At the r²SCAN+rVV10 level, Sr (10-11) [P63/mmc] on Y6WO12 (11-20) [R-3] (remark: this method failed a lab check: work of separation) shows an ideal work of separation of 1.30 J/m2. According to r²SCAN+rVV10 with HSE06 band edges, the ZnWO4 (010) [P2/c]/MgF2 (100) [P42/mnm] interface has a VBO (ZnWO4 − MgF2) of 2.84 eV and a CBO (ZnWO4 − MgF2) of -2.45 eV. According to r²SCAN, ScCu2Al [No. 225] has a formation energy from the elements of -0.43 eV/atom. At the r²SCAN+rVV10 level, PrCd (110) [Pm-3m] on Mg2Ge (110) [Fm-3m] (remark: this method failed a lab check: work of separation) shows an ideal work of separation of 1.54 J/m2. At the r²SCAN+rVV10 level, Fm-3m Cu(100) on P4/nmm Bi2OS2(001) shows a closest atomic contact across the interface of 2.46 Å and a dipole-induced potential shift at the interface of 0.375 eV. According to r²SCAN+rVV10, YNiBi (100) [F-43m] on SnO2 (110) [P42/mnm], fit 2 has an ideal work of separation of 1.97 J/m2, a closest atomic contact across the interface of 2.17 Å and a dipole-induced potential shift at the interface of -2.01 eV. At the r²SCAN+rVV10 level, PtTe2 (0001) [P-3m1] on Ta2AlC (0001) [P63/mmc] shows an ideal work of separation of 2.30 J/m2, a closest atomic contact across the interface of 2.69 Å and a contact potential difference V_CPD of -0.660 eV. At the a dielectric-dependent hybrid + spin-orbit coupling level, BaSn0.75Ti0.25O3/KTaO3 on KNb0.75Sb0.25O3(001) shows a VBO (BaSn0.75Ti0.25O3 − KTaO3) of -0.373 eV, a calculated band gap of BaSn0.75Ti0.25O3 of 4.75 eV and a calculated band gap of KTaO3 of 3.78 eV. At the r²SCAN level, MgTaN2 [No. 194] (remark: the magnetic order is undecided) shows a maximum magnetic moment on an individual atom of 0.25 Bohr magnetons, a magnetisation μ0M of 0.20 T, an abs(P(EF)) of 61 % and a lowest energy among non-FM spin configurations, referenced to FM of 0.0 meV per magnetic atom. At the r²SCAN+rVV10 with HSE06 band edges level, the TiAl (101) [P4/mmm]/Nb2O5 (100) [C2/c] contact (remark: this method failed a lab check: a barrier's change between two metals on one substrate) shows a Schottky barrier Φn of 0.197 eV and a Schottky barrier Φp of 3.91 eV. According to a dielectric-dependent hybrid + spin-orbit coupling, the CaSn0.5Hf0.5O3/CaSnO3 heterojunction, pseudomorphic on SrTiO3(001) has a VBO (CaSn0.5Hf0.5O3 − CaSnO3) of 0.137 eV, a calculated band gap of CaSn0.5Hf0.5O3 of 7.04 eV and a calculated band gap of CaSnO3 of 5.19 eV. At the r²SCAN+rVV10 level, TiAl (101) [P4/mmm] on CuGaS2 (103) [I-42d] (remark: this method failed a lab check: work of separation) shows an ideal work of separation of 2.23 J/m2.